First-principles data

- cubic ordered Hg0.75Cd0.25Te [P-43m, no. 215]: r2SCAN net magnetization 0.0 Bohr magnetons per atom
- rhombohedral Y4NiS3 [R-3m, no. 166]: r2SCAN (remark: the magnetic order is undecided) net magnetization 0.1 Bohr magnetons per atom